optB86b-vdW run on stannite Cu2MnSnSe4 (I-42m) finished: density of states N(E) averaged over approximately E_F ± 0.2 eV = 0.213 states/eV per atom, spin polarization near the Fermi level = 10.19 %, largest local magnetic moment (spin contribution) = 3.996 μB